Computed values

Mg4Ga4PN3 (I4mm) was studied in HSE06 (remark: doubtful: the cell and its end members may not have kept one structure), where its mixing energy relative to MgGaN and MgGaP in the P4/nmm structure equals 105.6 meV atom⁻¹.
Within PBEsol, ScAlBi2O6 (Cm) is found to have an average electron effective mass of 0.92 mₑ.
RbScSnBr6 (P312) was studied in r2SCAN (remark: doubtful), where its orientationally averaged effective hole mass (harmonic average) equals 5.546 mₑ.
CoSb2 (I4/mcm) was studied in r²SCAN+rVV10, where its formation energy from the elements equals 0.28 eV per atom. When CoSb2 (P21/c) is measured, the formation enthalpy is -13 kcal/mol (single crystal, 298 K).